Simulation summary

## Cs2CaH2F2 in I4/mmm, No. 139, under 1 GPa pressure
DFT-LDA results
ε∞ (isotropic average): 2.956
static refractive index n(0) averaged over directions: 1.719
extraordinary minus ordinary refractive index: -0.012